Task: estimate the r2SCAN meta-GGA result for glassy (SiO2)0.57(CaO)0.24(BaO)0.19 (remark: a learned potential made the glass).
Answer: static dielectric constant 8.59

Q: What does r2SCAN meta-GGA give for glassy (Ta2O5)0.379(HfO2)0.4(ZrO2)0.221 (remark: a learned potential made the glass)?
A: The static dielectric constant is 20.4.

Task: estimate the r2SCAN meta-GGA result for glassy (HfO2)0.742(Ta2O5)0.258 (remark: a learned potential made the glass).
Answer: static dielectric constant 19.0

Task: estimate the r2SCAN meta-GGA result for glassy Sn13Ge20Si25Te42 (at.%) (remark: a learned potential made the glass).
Answer: static dielectric constant 24.3

Task: estimate the r2SCAN meta-GGA result for amorphous Zr65Ga19Ta16 oxide (remark: a learned potential made the glass).
Answer: static dielectric constant 21.8

Task: estimate the r2SCAN meta-GGA result for amorphous Zr53Hf47 oxynitride with 13% N (remark: a learned potential made the glass).
Answer: static dielectric constant 23.5

Task: estimate the r2SCAN meta-GGA result for amorphous Hf40Si31Al29 oxynitride with 21% N (remark: a learned potential made the glass).
Answer: static dielectric constant 11.5

Task: estimate the r2SCAN meta-GGA result for glassy (Ta2O5)0.156(TeO2)0.844 (remark: a learned potential made the glass).
Answer: static dielectric constant 24.0

Task: estimate the r2SCAN meta-GGA result for glassy (ZnO)0.596(SnO2)0.281(Ga2O3)0.084(In2O3)0.039 (remark: a learned potential made the glass).
Answer: static dielectric constant 14.7

Q: What does r2SCAN meta-GGA give for glassy (Ta2O5)0.264(Nb2O5)0.24(TiO2)0.4(Ga2O3)0.096 (remark: a learned potential made the glass)?
A: The static dielectric constant is 19.1.

Task: estimate the r2SCAN meta-GGA result for amorphous Hf72Zr17Ba11 oxide (remark: a learned potential made the glass).
Answer: static dielectric constant 17.7

Q: What does r2SCAN meta-GGA give for glassy Al0.46Ba0.2Mg0.19Si0.15O1.073N0.204 (remark: a learned potential made the glass)?
A: The static dielectric constant is 9.92.